Calculated properties

At the r2SCAN level, MgZnGa (space group P-6m2) shows a cell length a of 4.308 angstrom and a c-axis lattice parameter of 3.250 angstrom.